We ran optB88-vdW on tetragonal BiOBr [P4/nmm] (+1.5% uniaxial strain along [100]) and found that its me* is 0.37 m₀.

We ran PBEsol on YSc2N3 [Immm, no. 71] and found that its a-axis lattice constant is 3.247 angstrom, its b lattice parameter is 4.626 angstrom, its lattice constant c is 9.768 angstrom, its D_calc is 4.999 g/cm^3 and its mean NN distance is 2.254 angstrom.